Computed values

Within PET-OMAD-S+D3(BJ) (machine-learned potential), lutetium sulfide (#62) is found to have a formation energy of -2.0 eV atom⁻¹. BaBi$_2$ZrO$_6$ (#146) was studied in DFT-PBEsol, where its formation energy equals -2.2 eV atom⁻¹. CaZn$_5$Se$_2$Te$_4$ (#156) was studied in DFT-r2SCAN, where its formation energy equals -0.8 eV atom⁻¹. Within DFT-HSE06, Ba$_4$AgAu$_2$Bi (#160) (R3m ordering, 25% unlike pairs) (remark: doubtful: it includes the strain energy of another functional's geometry) is found to have a formation energy of -0.7 eV atom⁻¹.